First-principles data

Crystal, Symmetry, System, Theory, Remark, Result
BaInVF6, P3m1, ↑↑ spin arrangement, r2SCAN meta-GGA, -, atomic volume 15.0 Å³ per atom
Ti2MoSiGe5, C2, -, PET-OMAD-S (machine-learned potential), -, bulk modulus K 138 GPa
In4Al3P5As2, R3m, +3% [11-20] uniaxial strain, DFT (PBEsol), -, calculated electronic band gap 0.68 eV
CsCl-type NiGa, -, -, GAM, -, N(E) within ~0.2 eV of EF 0.442 states/eV per atom; mean Fermi velocity ⟨vF⟩ 6.764 10⁵ m/s
CsRbPtH4, I-4m2, +1% [100] uniaxial strain, optB88-vdW, -, E_strained − E_unstrained 0.061 meV/atom; uniaxial stress (tension positive) 0.091 GPa
LiSc4Ir2, R-3m, -, HSE06 hybrid DFT, -, bulk modulus K 103 GPa
TlAgCdS2, P2/c, -, DFT-LDA, -, calculated minimum direct energy gap 1.654 eV
CsAgPtF6, P312, -, DFT (PBEsol), -, GH 6.44 GPa; VRH Young's modulus 17.72 GPa; elastic modulus C11 41.17 GPa; elastic modulus C12 31.64 GPa; elastic modulus C13 16.63 GPa
Mg3La3Pt2Pd, P-62m, ε_biax = -1% in the (0001) plane, MS1, -, N(E) within ~0.2 eV of EF 0.709 states/eV per atom; E_strained − E_unstrained 1.229 meV/atom; half-trace of the in-plane stress tensor (compression negative) -0.811 GPa
Mn2Fe5Pd, Imm2, -, DFT (PBEsol), not the ground state, E_form 0.06 eV atom⁻¹
MoCo4Pt, F-43m, -, DFT-LDA, -, bulk modulus K 305 GPa
Sc3PSe2, C2/c, -, MACE-MPA-0 (machine-learned potential), -, minimum optical phonon frequency ω_min at the Γ point (imaginary modes negative) 90.33 cm⁻¹
beta-MoNi4, -, -, SevenNet-0 (machine-learned potential), -, E_form -0.14 eV atom⁻¹
AuCu2Sn4, C2/m, -, r2SCAN meta-GGA, -, atomic volume 21.0 Å³ per atom
CdZn2Se2Te, P3m1, -, SCAN, doubtful: it includes the strain energy of another functional's geometry, E_form -0.61 eV atom⁻¹
Cs3TcO4, I-42m, -, DFT-LDA, -, calculated electronic band gap 0.62 eV
ordered Cs0.5Rb1.5PdH4, P-4, at 2 GPa, r2SCAN meta-GGA, -, conduction-band effective mass 1.00 mₑ
ScWMo4, C2/m, -2% [001] uniaxial strain, r2SCAN meta-GGA, -, N(E) within ~0.2 eV of EF 0.612 states/eV per atom; E_strained − E_unstrained 6.958 meV/atom; uniaxial stress (tension positive) -6.791 GPa
LaYAl2O6, Imm2, -, PBE0@PBE, -, calculated minimum direct energy gap 6.803 eV
Rh4Ni, R-3m, -, BEEF-vdW, -, net magnetic moment μ 0.15 μ_B/atom
Cr3Mo3Sn2, R-3, fixed V3Mo3Sn2 cell, r2SCAN meta-GGA, -, N(E) within ~0.4 eV of EF 0.811 states/eV per atom
Sr2SiH8, C2/m, -, MACE-MPA-0 (machine-learned potential), without LO-TO splitting, top zone-centre optical mode 1968 cm⁻¹
SrPdFeAs2, F222, +0.8% [001] uniaxial strain, r2SCAN meta-GGA, -, N(E) within ~0.4 eV of EF 0.507 states/eV per atom; largest local spin magnetic moment μ_spin 2.908 μ_B; E_strained − E_unstrained 0.097 meV/atom; uniaxial stress (tension positive) 0.261 GPa
Co6PdPt3Ni4, P1, -, DFT (PBEsol), -, N(E) within ~0.4 eV of EF 1.143 states/eV per atom; spin polarisation near the Fermi level -54.85 %; largest local spin magnetic moment μ_spin 1.826 μ_B
Pb2MgSnTe4, R3m, fixed Pb2CdSnTe4 cell, HSE06 hybrid DFT, -, calculated electronic band gap 0.66 eV
Pb3Zn5S6Te2, P3m1, on the lattice of Cd3Zn5S6Te2, HSE06 hybrid DFT, -, calculated minimum direct energy gap 1.532 eV; harmonic average of the effective mass of holes over crystal directions 1.375 mₑ
Ag7Al, Pmmm, -, r2SCAN meta-GGA, -, lattice parameter along the a axis 2.946 Å; lattice parameter b 5.805 Å; c lattice constant 7.962 Å; crystallographic density Dx 9.536 g/cm³; ⟨dNN⟩ 2.843 Å
LaLuH2O2S2, Pm, -, DFT (PBEsol), -, E_form -2.08 eV atom⁻¹
ZrAu2Al, P6_3/mmc, -, MACE-MPA-0 (machine-learned potential), -, GH 55.32 GPa; VRH Young's modulus 145.9 GPa; elastic modulus C11 205.9 GPa; elastic modulus C12 116.1 GPa; elastic modulus C13 78.22 GPa; elastic modulus C33 253.1 GPa
C7H8O2Te, P-1, -1.5% [010] uniaxial strain, HSE06+D3, -, lattice parameter along the a axis 7.929 Å; lattice parameter b 7.901 Å; c lattice constant 8.093 Å; crystallographic density Dx 2.120 g/cm³; ⟨dNN⟩ 1.201 Å; shortest O–X distance (X in the first shell) 1.236 Å
Cu2ZnGa2S5, Cm, ε_biax = +1.2% in the (010) plane, N12, -, calculated electronic band gap 0.69 eV
Zn2SnHfO6, R3, -, vdW-DF, -, conduction-band effective mass 0.28 mₑ